Calculations on outward diffusion of F at the Cu(100) surface (the most weakly bound atom of an adsorbed layer of 10.2 F atoms/nm² (6 per cell), with the others left on the surface, from its most stable site 2.15 to 4.3 Å deep to that on the surface) with rev-vdW-DF2 (remark: not checked against measurements; a host atom moved far off its site; metastable, as a structure with a displaced host atom lies lower; a lower route may have been missed; the saddle leads to a state with another adatom moved; not the effective barrier, as the route passes a lower minimum that would trap the atom) yield a saddle-point energy relative to the initial site, ZPE not included of 0.04 eV.